Crystal, System, Theory, Remark, Result
a 3-atom Co cluster on bare TaC(100), "lowest form found, unreacted with the surface", RPBE, the same calculation in r2SCAN+rVV10 missed its lab check; its magnetic state differs between methods, "Eb/n relative to isolated adatoms (positive = attractive) 0.69 eV; ΔE for detaching one adatom to infinite separation on the surface 0.90 eV; energy per atom above the bulk-metal reference 1.01 eV; E_bind per atom, free-atom reference (positive = stable) 3.34 eV"
monolayer WSe2 with an adsorbed In_5 cluster, "most favorable adsorption geometry found, cluster unreacted with the surface", r2SCAN+rVV10, "this method missed its lab check; a larger cell may hold a lower, longer shape", "Eb/n relative to isolated adatoms (positive = attractive) 0.79 eV; ΔE for detaching one adatom to infinite separation on the surface 0.84 eV; E_bind per atom, free-atom reference (positive = stable) 1.70 eV; dissociation energy into adsorbed 3-atom and 2-atom clusters 1.81 eV"
"Al_3 on bare Ge(100)-p(2×2) featuring buckled surface dimers, no passivation", "most favorable adsorption geometry found, cluster unreacted with the surface", rev-vdW-DF2, the same calculation in r2SCAN+rVV10 missed its lab check; may include a change of the surface itself, "Eb/n relative to isolated adatoms (positive = attractive) 0.54 eV; ΔE for detaching one adatom to infinite separation on the surface 0.36 eV; energy per atom above the bulk-metal reference 0.18 eV; E_bind per atom, free-atom reference (positive = stable) 3.17 eV"
supported Al cluster of 3 atoms on α-SiO2(101) (cristobalite) with 4.9 single SiOH/nm², "most favorable adsorption geometry found, cluster unreacted with the surface", PBEsol, the same calculation in r2SCAN+rVV10 missed its lab check; rests on an intact structure that is metastable against reacting with the surface, "Eb/n relative to isolated adatoms (positive = attractive) 1.02 eV; ΔE for detaching one adatom to infinite separation on the surface 2.13 eV; energy per atom above the bulk-metal reference 1.99 eV; E_bind per atom, free-atom reference (positive = stable) 1.82 eV"